Formula; Symmetry; Case; Functional; Remark; Result
gaseous 1,2,4,5-C6H2F4; -; name: 1,2,4,5-tetrafluorobenzene; B2GP-PLYP-D3(BJ)//ωB97X-D3(BJ); -; "vertical ionisation energy (VIE) 9.60 eV; ionization energy (adiabatic) 9.24 eV"
Co2 cluster on Cu(111); -; lowest-energy isomer identified, without surface reaction; r2SCAN+rVV10; this method missed its lab check; "energy per atom to break the cluster up completely into isolated adatoms on the surface 0.19 eV; adatom detachment energy (one atom, final state an isolated adatom) 0.38 eV; binding energy per atom relative to free atoms (positive = bound) 3.33 eV"
low-density a-InGaZnO4 (ρ = 5.24 g/cm³); -; O atom (bonded to 2 Ga and 1 Zn at 1.84 to 1.95 Å), defect-free, melt-quenched sample 3; r2SCAN; "such values missed their lab check; a learned potential made the glass"; "¹⁷O quadrupolar coupling constant C_Q 5.53 MHz; EFG asymmetry parameter η 0.65"
cubic In2O3; -; H interstitial defect paired with a F interstitial defect (H_i–F_i), charge 0, C1 symmetry, local vibrational mode: the 2nd highest of 6, a bend or wag of H across its bond to O; HSE06 at r2SCAN's lattice; -; harmonic wavenumber ν̃ 992 1/cm
(100)-oriented TiN with 1.4 × 10¹⁴ fluorine atoms/cm² added to its bare surface; -; recoil ejection of F from the surface, 6.416 eV primary knock-on atom F in the topmost position, 1 F–Ti bond to the slab, directed along the normal toward vacuum, 0.71 nm² cell, 0 K, one simulation; r2SCAN molecular dynamics; the fragment may still share charge with the slab where its flight was stopped; "F_restoring on F at t = 6.9 fs 2.87 eV/Å; F_restoring on F at t = 14.78 fs 2.13 eV/Å; F_restoring on F at t = 22.28 fs 1.47 eV/Å; F_restoring on F at t = 32.41 fs 0.87 eV/Å; F_restoring on F at t = 43.48 fs 0.24 eV/Å"
the reaction C2H4* → CH2CH* + H* on Ru(0001) precovered with 9.8 CH per nm²; -; 1.02 nm² cell; harmonic transition-state theory on optB88-vdW//rev-vdW-DF2; the same calculation in rev-vdW-DF2 missed its lab check on clean surfaces' barriers; "log10 of the forward rate coefficient in s⁻¹ at 200 °C 7.9; log10 of the forward rate coefficient in s⁻¹ at 300 °C 8.8; log10 of the forward rate coefficient in s⁻¹ at 400 °C 9.5; log10(k_rev/s⁻¹) at 300 °C, per site at unit coverages 5.8"
aqueous Si(NH2)3-N(CH3)2 + OH⁻ reaction (Si–N cleavage, SiCN cluster model); -; associative pathway, 3 additional explicit waters, etchant concentration 1 mol/L; r2SCAN-D4/SMD//B3LYP-D4; "this method missed its lab check; ωB97M-V's Si-N barriers are far below those from measured etch rates"; "largest free energy barrier at 25 °C measured from the reactants or any preceding minimum 58.9 kJ/mol; base-10 logarithm of the per-bond Eyring rate in s⁻¹ at 25 °C and an etchant concentration of 1 mol L⁻¹ 2.5"
amorphous In-Ga-Zn-O (In:Ga:Zn = 1:1:2); -; "In atom (bonded to 6 O; 3.88 Å from the defect) at interstitial H (charge -1; as a hydroxyl; nearest metals Zn at 2.3 Å, Zn at 2.5 Å, Zn at 2.6 Å, In at 2.9 Å and Zn at 2.9 Å)"; LAK on r2SCAN geometries; "such values missed their lab check, which had only other elements; a learned potential made the glass; it may ionize in a larger cell; metals trap two of the electrons, and in HSE06 such forms are almost never as stable as charge +1; includes a lasting rearrangement of the glass"; nuclear quadrupole interaction constant C_Q(¹¹⁵In) -175 MHz
the gas-phase abstraction Ir(EtCp)(chd) + OH → Ir(cyclo[C(CH2CH2)CHCHCHCH])(chd) + H2O; -; chd: 1,3-cyclohexadiene; ωB97X-D3(BJ); -; "entropy change of the reaction at 298 K and 1 bar 13.0 J/(mol K); ΔZPE_rxn -6.1 kJ/mol"
reaction Cu(hfac)(vtms)* → Cu(vtms)* + hfac* on Al-terminated θ-CuAl2(001) precovered with 5.5 CH3 per nm²; -; 1.83 nm² cell, hfac: hexafluoroacetylacetonate, vtms: vinyltrimethylsilane, SiC5H12; harmonic transition-state theory on RPBE//rev-vdW-DF2; "the surface itself rearranges; the layer rearranges into a higher form than its reference, and a lower one may exist; it may split as it lands; may be too fast, as any rise to the separated fragments isn't counted; the reactant is unbound in this method, so this means little"; "log10 of the forward rate coefficient in s⁻¹ at 200 °C 12.9; log10 of the forward rate coefficient in s⁻¹ at 300 °C 12.9; log10 of the forward rate coefficient in s⁻¹ at 400 °C 12.9"
a-HfO2 with a surface OH coverage of 6.7 per nm²; -; "reaction [C2H5O]* + MoO2Cl2 → Cl* + [C2H5O]MoO2Cl at a full inhibitor layer of ethanol (bound by EtOH + OH* → C2H5O* + H2O; 5.9 per nm²), 1.19 nm² slab cell, gas phase at 10 Pa"; transition-state theory on optB88-vdW//r2SCAN+rVV10; "not checked against measurements; from a constrained structure, not a true saddle; in the adsorbed product the ligand only bridges to the surface; one patch of a glass that a learned potential made; the constraint may raise the top; with estimated vibrations"; log10(k_rev/s⁻¹) at 400 °C 12.0
bare RuAl(110); -; "surface Ru atom (bonded to 6 Al and 4 Ru, and to O of the adsorbate; level with the adsorbate-free surface's top heavy atom; one of 4 alike) beside reacted O3 (split into 3 × O (on Al and Ru)), coverage 1.00 per nm²"; PBEsol ΔSCF on r2SCAN+rVV10 geometries; "its lab check passed, but had no case like this; its calibration, in a metal, may not carry over; other products may be lower"; Ru 3d5/2 binding energy (referenced to the Fermi level, calibrated to one measured line) 279.00 eV
SiF3_ads → SiF2_ads + F_ads step on the Ru/Si-terminated surface of CsCl-type RuSi(110); -; -; rev-vdW-DF2; not checked against measurements; reaction energy E_rxn, non-interacting separate adsorbates 0.60 eV
the gas-phase reaction WCl5(OH) → WCl5 + OH; -; -; PBE0-D3(BJ); "not checked against measurements; spin-orbit coupling is treated only roughly"; "bond dissociation enthalpy (BDE) at 298 K 274.0 kJ/mol; entropy change of the reaction at 298 K and 1 bar 151 J/(mol K)"
TaN(001)/amorphous HfO2/TaN(001) MIM structure; -; -; PBEsol; one small model of the interface; ΔN_Bader/A of the electrode (positive for electrons gained) -1.05 per nm²
SeCl2⁺ + O dissociation pathway of isolated SeOCl2⁺; -; -; ωB97M-V//ωB97X-D3(BJ); not checked against measurements; 0 K dissociation energy 2.04 eV
free pair of neutral lithium and cadmium atoms; -; spin-polarized (unrestricted), lowest state found; scalar-relativistic r2SCAN; -; "S² expectation value at an internuclear distance of 1.4 Å 0.76; S² expectation value at an internuclear distance of 1.5 Å 0.76; S² expectation value at an internuclear distance of 1.6 Å 0.76; S² expectation value at an internuclear distance of 1.8 Å 0.76; S² expectation value at an internuclear distance of 2 Å 0.76; S² expectation value at an internuclear distance of 2.2 Å 0.76"
TaAl3; I4/mmm; (211) facet, outer planes as cut: Al/Al/Al/Ta at depths of 0.0/0.4/0.8/1.3 Å, axes: 3.8 × 3.8 × 8.6 Å; r2SCAN+rVV10//rev-vdW-DF2; not checked against measurements; surface energy γ (at mid-range chemical potentials) 2.0 J/m^2
gaseous Mo(CO)6; -; name: hexacarbonylmolybdenum; ωB97M-V without VV10//ωB97X-D3(BJ); -; permanent dipole moment (PDM) 0.00 D
β-Si3N4(10-10) with 4.5 NH2 and 4.5 NH per nm² and atomic O adsorbed; -; 0.76/nm² coverage; r2SCAN+rVV10; "at best metastable, as a reacted form is lower in r2SCAN+rVV10; a bond of the surface opens"; "Q_Bader(adsorbate), net -1.04 e; VL shift upon adsorption -0.08 eV; modulus of the adsorbate's Hirshfeld-projected spin magnetic moment 0.00 Bohr magnetons"
H-covered Si(001)-2×1, with one P atom just under the site; -; "reaction Si2H6(g) + H* → SiH3* + SiH4(g) (exchange with a surface group; the molecule's Si atom gives one of its own H atoms to the leaving group, and takes the surface's) at a surface Si atom, 2.36 nm² cell"; transition-state theory on HSE06-D3(BJ)//r2SCAN+rVV10; "not checked against measurements; its electronic state is in doubt"; "log10[k(800 °C)/s⁻¹], starting from the adsorbed state 4.0; log10[k(1000 °C)/s⁻¹], starting from the adsorbed state 5.4"
t-ZrO2; -; Mg interstitial defect (Mg_i); HSE06; "a lower state may be missing; the host's gap may be too narrow; this method missed its lab check"; "trap level Et − Ev (2+/+) 5.26 eV; trap depth Ec − Et (2+/+) 0.47 eV"
self-adsorbed atomic Mo on Mo(321); -; 1.11 nm² of surface per periodic cell; rev-vdW-DF2; -; "work function at a coverage of 16.2 per nm² 4.45 eV; average net Bader charge on each adsorbate at 16.2 nm^-2 -0.05 e"
N at the coincidence-site interface formed by joining Rh(111) to Ti(0001); -; most stable site, one solute atom per 1.00 nm², matched at 16:13 surface cells, rotated by 13.9°, Ti strained by 1.6% and 1.6%; r2SCAN; "an idealized interface, with no sites tried inside the Ti; a lower, rearranged form isn't counted"; "distance from the N solute to the nearest Ti atom 1.88 Å; site volume of the N solute from Voronoi tessellation 10.8 Å^3"